Calculated properties

With vdW-DF-cx, we obtain for PbTiO2Se in P4/mmm, no. 123 an atomic volume of 16.4 Å³/atom.
With DFT-PBE, we obtain for TaNbC2 in P-6m2, no. 187 (biaxially strained by -0.8% in the (0001) plane) an atomic volume of 11.5 Å³/atom.
With DFT-PBE, we obtain for AsSb in P4/mmm, no. 123 a N(E) within ~0.2 eV of E_F of 0.488 states/eV per atom.
With DFT-PBE, we obtain for K2NaAsCl6 in Fm-3m, no. 225 (pressure: 2 GPa) an atomic volume of 26.3 Å³/atom.